Ti19GeS36 in #164, face: (1 1 0) | r²SCAN | share of the equilibrium shape on its main form of face 73 % | flatness of the equilibrium shape 8.09 | elongation of the equilibrium shape 1 | formation energy of a 5 nm particle -1.449 eV per atom | share of the equilibrium shape on {110} 0.0 %
Mg5O5HF in #164 | HSE | calculated least direct gap 2.93 eV
Sr11P6O2 in #5 | G₀W₀@r2SCAN (with r2SCAN's spin-orbit coupling added) | calculated least direct gap by G0W0 with spin-orbit coupling 2.18 eV | calculated excess of the least direct gap over the band gap by G0W0 with spin-orbit coupling 0.00 eV
(11-1)-oriented Cd3Na14Sb4O20 surface in #2 | r²SCAN | surface energy 0.72 J/m2
AlGa26NbTi8BaO5 in #107 | r²SCAN | shear modulus 84 GPa | Young's modulus 205 GPa
SnBaO2 in #14 | r²SCAN | bulk modulus 52 GPa
Sr3Nd8Ni8Sb8Te3 in Imm2 | r2SCAN+rVV10 | bulk modulus 71 GPa
LuGe2 in #63 | r²SCAN | density 8.83 g/cm³ | energy above competing phases 8 meV/atom | cohesive energy 4.60 eV/atom | states at Fermi level 0.38 per eV per atom
Sc6Ni8Zn15 in Fm-3m, interstitial H | r²SCAN | binding energy of one added H atom 0.79 eV | volume that one added H atom takes up -0.7 Å³ | change of the cell's net moment with one H atom added 0.00 μB
(0001)-oriented Sn2TaTi2C2 surface in #166 | r²SCAN | surface energy 0.40 J/m2
AlGaLa2O6 in #148, neutral vacancy on the O sublattice (VO), under oxygen-rich conditions | r²SCAN | defect formation energy 5.92 eV
Hf4La3CsSb2Te2O24 in #147 | r²SCAN | calculated band gap 3.80 eV
MnCaSiO5 in #15, neutral vacancy on the O sublattice (VO), under oxygen-rich conditions | PBE0 | defect formation energy 1.43 eV
Zr30KGe6Si2N10Te4 in #38 | r²SCAN | elongation of the equilibrium shape 1.05 | flatness of the equilibrium shape 13.80 | share of the equilibrium shape on its main form of face 89 % | mean surface energy of the equilibrium shape 0.30 J/m² | sphericity of the equilibrium shape 0.36
TaRbO3 in #160 | HSE | energy of formation -2.63 eV/atom
(013)-oriented Pt6Cu5LiO12 surface in #10 | r²SCAN | adsorption energy of whole H2O in r2SCAN -1.38 eV